r²SCAN run on EuLuCuS3 (space group Cmcm, #63) finished: saturation magnetic polarisation J_s = 0.66 T
r²SCAN run on LaInGaSn (space group Pmmm, #47) finished: density of electronic states at ε_F = 0.45 per eV per atom
r²SCAN+rVV10 run on RbNa2PmI6 (space group R3) finished: Pm–I nearest-neighbor distance = 3.11 Å, Na–I nearest-neighbor distance = 3.13 Å, Rb–I nearest-neighbor distance = 3.51 Å
r²SCAN run on Mg2ZnGa (space group Amm2, #38) finished: optical reflectivity R at 450 nm = 79 %, optical reflectivity R at 550 nm = 74 %, optical reflectivity R at 633 nm = 77 %, optical reflectivity R at 650 nm = 77 %
r²SCAN run on PtCu2Ga2 (space group C2/m, #12) finished: closest Cu–Cu contact distance = 2.57 Å, Cu–Ga nearest-neighbor distance = 2.57 Å, Pt–Ga nearest-neighbor distance = 2.62 Å
r²SCAN+U run on Sr2NiSbO6 (space group C2/m) finished: site-projected magnetic moment of Ni = 1.20 μB
r²SCAN run on BaPb (space group Cmcm, #63) finished: plasma energy ħω_p = 2.14 eV, root-mean-square Fermi velocity = 5.19 ×10⁵ m/s, ρ·λ = 61.1 ×10⁻¹⁶ Ω m², smallest intraband plasma frequency = 1.06 eV, highest plasma frequency ω_p in any direction = 2.77 eV, ρλ along the most favorable axis = 39.4 ×10⁻¹⁶ Ω m²
r²SCAN+U run on MoO(PO4) (space group Cc) finished: electric field gradient V_zz at Mo = 17.4 ×10²¹ V/m², η of the EFG at Mo = 0.16, Mo quadrupolar coupling magnitude = 9.26 MHz, highest pure quadrupole resonance frequency of molybdenum = 2.76 MHz, electric field gradient V_zz at P = 1.38 ×10²¹ V/m², η of the EFG at P = 0.75
r²SCAN run on Sc3Pd4 (space group R-3) finished: partial DOS of Sc 3d states at E_F per eV and Sc atom = 0.62, partial DOS of Pd 4d states at E_F per eV and Pd atom = 0.10
r²SCAN run on AcAgPb (space group P63mc, #186) finished: volume per atom = 30.1 Å3/atom
r²SCAN run on KMnP (space group P4/nmm, #129) finished: average manganese spin moment with its induced spin polarisation included = 4.54 μB
r²SCAN run on NaAl(CO3)(OH)2 (space group Imma, #74) finished: hole effective mass along [001] = 4.8 m0, hole eff. mass (a direction) = 7.2 m0, m_h* (∥ b) = 21 m0